{"compound": "GeSi4C5", "space_group": "I-4m2", "method": "PET-OMat-S (machine-learned potential)", "elastic stiffness constant C44 [GPa]": 216.2}
{"compound": "Hg₃S₂Se", "space_group": "#156", "method": "PET-OMAD-S (machine-learned potential)", "elastic stiffness constant C44 [GPa]": 11.88, "Poisson's ratio (Voigt–Reuss–Hill average)": 0.383, "longitudinal acoustic velocity (polycrystalline average) [km s⁻¹]": 3.058, "transverse sound velocity vt of the polycrystalline aggregate [km s⁻¹]": 1.334, "Debye characteristic temperature from elastic data [K]": 150.5}